Calculated properties

1. delafossite CuScO2 [R-3m], O vacancy: r2SCAN with HSE06 band edges (remark: further charges may be stable) transition level above valence band (+2/+1) 0.74 eV, transition level below conduction band (+2/+1) 2.86 eV, transition level above valence band (+1/0) 1.18 eV, transition level below conduction band (+1/0) 2.41 eV, transition level above valence band (0/-2) 2.99 eV, transition level below conduction band (0/-2) 0.61 eV
2. Ba(N₃)₂ [#11], N vacancy (V_N), site multiplicity 2, Wyckoff letter e, coordinates 0.78 0.25 0.58: r2SCAN with HSE06 band edges (remark: From another starting structure this defect rearranged the whole cell, so a lower form exists, its energies are upper limits, and its levels may be wrong) transition level above valence band (+1/0) 3.42 eV, transition level below conduction band (+1/0) 1.67 eV, transition level above valence band (0/-1) 4.72 eV, transition level below conduction band (0/-1) 0.37 eV
3. Zr₃GeO₈ [#121], Zr on the Ge site (Zr_Ge): HSE06 hybrid DFT transition level above valence band (+2/0) 0.75 eV, transition level below conduction band (+2/0) 4.97 eV
4. α-Al₂O₃ [#167], O vacancy (V_O): PBE0 transition level above valence band (+2/+1) 3.85 eV, transition level above valence band (+1/0) 4.43 eV, transition level above valence band (0/-2) 8.27 eV
5. ordered Mg₀.₅Cd₀.₅Te₀.₇₅Se₀.₂₅ [#5], Co-on-Mg substitution (Co_Mg): r2SCAN+rVV10 with HSE06 band edges transition level above valence band (+1/0) 0.05 eV, transition level below conduction band (+1/0) 2.27 eV, transition level above valence band (0/-1) 1.97 eV, transition level below conduction band (0/-1) 0.35 eV
6. ScAsS3 [Pnma], Se on As's site: HSE06 hybrid DFT transition level above valence band (+1/0) 0.61 eV, transition level below conduction band (+1/0) 0.98 eV, transition level above valence band (0/-1) 0.95 eV, transition level below conduction band (0/-1) 0.64 eV
7. ScNbO4 [Pnc2], V on Sc's site: r2SCAN with HSE06 band edges transition level above valence band (+2/+1) 2.38 eV, transition level below conduction band (+2/+1) 2.54 eV, transition level above valence band (+1/0) 2.96 eV, transition level below conduction band (+1/0) 1.96 eV, transition level above valence band (0/-1) 4.05 eV, transition level below conduction band (0/-1) 0.86 eV
8. antifluorite Na2Se [Fm-3m], Ca on Na's site: HSE06 hybrid DFT transition level above valence band (+1/0) 2.96 eV, transition level below conduction band (+1/0) 0.09 eV
9. ordered GaAs₀.₈₇₅P₀.₁₂₅ [#216], P on the Ga site (P_Ga), site multiplicity 16, Wyckoff letter e, coordinates 0.13 0.13 0.13: HSE06 hybrid DFT (remark: further charges may be stable) transition level above valence band (+2/+1) 0.70 eV, transition level below conduction band (+2/+1) 0.79 eV, transition level above valence band (+1/0) 0.98 eV, transition level below conduction band (+1/0) 0.51 eV
10. AgAl3As2Te2 [P-4m2], As vacancy: DD-RSH-CAM (remark: further charges may be stable) transition level above valence band (+1/-1) 0.46 eV, transition level below conduction band (+1/-1) 1.26 eV
11. ordered Sn₀.₂₅Ge₀.₇₅O₂ [#71], N-on-O substitution (N_O), on the 4j site with fractional coordinates 0.5, 0, 0.31: r2SCAN with HSE06 band edges transition level above valence band (0/-1) 2.28 eV, transition level below conduction band (0/-1) 1.00 eV
12. m-HfO₂, Sc-Lu pair (Sc_Hf–Lu_Hf): PBE0 transition level above valence band (0/-2) 1.33 eV
13. 4H-SiC [#186], Cl-B pair (Cl_C–B_Si): r2SCAN meta-GGA transition level above valence band (+2/+1) 1.77 eV, transition level above valence band (+1/0) 2.15 eV, transition level above valence band (0/-1) 2.56 eV
14. HfSiO4 [I41/amd], F on O's site next to Si on Hf's site: PBE0 transition level above valence band (+2/+1) 0.78 eV, transition level above valence band (+1/0) 5.01 eV, transition level above valence band (0/-1) 5.48 eV
15. orthorhombic BaSiO₃, H interstitial defect (Hᵢ): HSE06 hybrid DFT transition level above valence band (+1/-1) 4.39 eV, transition level below conduction band (+1/-1) 2.00 eV
16. BiSiTe3 [R-3], Te vacancy: r2SCAN+rVV10 with HSE06 band edges (remark: further charges may be stable) transition level above valence band (+2/0) 0.08 eV, transition level below conduction band (+2/0) 1.16 eV, transition level above valence band (0/-2) 0.73 eV, transition level below conduction band (0/-2) 0.51 eV
17. HfZrO4 [Cmmm], Hf vacancy: r2SCAN with HSE06 band edges transition level above valence band (+1/0) 1.01 eV, transition level below conduction band (+1/0) 4.29 eV, transition level above valence band (0/-1) 1.17 eV, transition level below conduction band (0/-1) 4.13 eV
18. Ba₃ZnNb₂O₉ (barium zinc niobium oxide) [#164], Nb on the Zn site (Nb_Zn): HSE06 hybrid DFT transition level above valence band (+3/+2) 3.72 eV, transition level below conduction band (+3/+2) 0.63 eV, transition level above valence band (+2/0) 3.85 eV, transition level below conduction band (+2/0) 0.50 eV
19. Mg2Si2AsP3 [C2], As vacancy: r2SCAN with HSE06 band edges transition level above valence band (+3/+2) 0.28 eV, transition level below conduction band (+3/+2) 1.65 eV, transition level above valence band (+2/+1) 0.34 eV, transition level below conduction band (+2/+1) 1.59 eV, transition level above valence band (+1/0) 0.91 eV, transition level below conduction band (+1/0) 1.03 eV
20. brannerite-type ZnV2O6 [C2/m], interstitial V: r2SCAN with HSE06 band edges (remark: further charges may be stable) transition level above valence band (+5/+4) 1.73 eV, transition level below conduction band (+5/+4) 2.09 eV, transition level above valence band (+4/+2) 2.06 eV, transition level below conduction band (+4/+2) 1.76 eV
21. CaIn₂O₄ (calcium indium oxide) [#227], N-on-O substitution (N_O): r2SCAN with HSE06 band edges transition level above valence band (0/-1) 2.19 eV, transition level below conduction band (0/-1) 1.37 eV
22. Ca₃VN₃ (calcium vanadium nitride) [#63], N vacancy (Vac_N), Wyckoff site 8g, x = 0.19, y = 0.62, z = 0.25: DD-RSH-CAM transition level above valence band (+2/+1) 0.57 eV, transition level below conduction band (+2/+1) 1.75 eV, transition level above valence band (+1/0) 1.67 eV, transition level below conduction band (+1/0) 0.65 eV
23. Cd₃BeS₄ (cadmium beryllium sulfide) [#121], Cd on the S site (Cd_S): HSE06 hybrid DFT transition level above valence band (+2/+1) 1.91 eV, transition level below conduction band (+2/+1) 0.79 eV, transition level above valence band (+1/0) 2.22 eV, transition level below conduction band (+1/0) 0.49 eV
24. Ba2YAlSe5 [P-1], Se vacancy, site 2i at 0.01 0.76 0.51: DD-RSH-CAM (remark: further charges may be stable) transition level above valence band (+2/0) 1.82 eV, transition level below conduction band (+2/0) 1.21 eV
25. orthorhombic La₂TiO₅, native O interstitial (Oᵢ): HSE06 hybrid DFT (remark: further charges may be stable) transition level above valence band (0/-2) 2.08 eV, transition level below conduction band (0/-2) 3.04 eV
26. SrPTe₃ [#14], H interstitial defect (Hᵢ): DD-RSH-CAM transition level above valence band (+1/-1) 1.06 eV, transition level below conduction band (+1/-1) 0.89 eV
27. wurtzite GaN [#186], vacancy-Be pair (V_N–Be_Ga): HSE06 hybrid DFT transition level above valence band (+2/0) 1.00 eV, transition level below conduction band (+2/0) 2.20 eV
28. CsK₂Ho(PO₄)₂ [#164], O vacancy (V_O), 2d position, fractional coordinates 1/3, 2/3, 0.92: r2SCAN with HSE06 band edges (remark: further charges may be stable; 4f levels left out) transition level above valence band (+2/+1) 1.46 eV, transition level below conduction band (+2/+1) 5.34 eV, transition level above valence band (+1/0) 2.52 eV, transition level below conduction band (+1/0) 4.28 eV
29. Sr2Zn2O2SeS [P3m1], Pr on Sr's site, site 1a at 0 0 0: HSE06 hybrid DFT (remark: 4f levels left out) transition level above valence band (+1/0) 3.07 eV, transition level below conduction band (+1/0) 0.03 eV
30. sphalerite ZnSe, Al-Al pair (Al_Zn–Al_Zn): r2SCAN meta-GGA (remark: at or just beyond a band edge in HSE06) transition level above valence band (+2/0) 2.06 eV
31. Sc₆TeO₁₂ [#148], Sc vacancy (V_Sc): r2SCAN with HSE06 band edges (remark: further charges may be stable) transition level above valence band (+3/+2) 0.88 eV, transition level below conduction band (+3/+2) 4.52 eV, transition level above valence band (+2/+1) 1.20 eV, transition level below conduction band (+2/+1) 4.20 eV, transition level above valence band (+1/0) 1.56 eV, transition level below conduction band (+1/0) 3.84 eV
32. AlTaO₄ (aluminum tantalum oxide) [#12], Al vacancy (V_Al): r2SCAN with HSE06 band edges (remark: further charges may be stable) transition level above valence band (+1/-1) 1.65 eV, transition level below conduction band (+1/-1) 4.10 eV, transition level above valence band (-2/-3) 2.58 eV, transition level below conduction band (-2/-3) 3.17 eV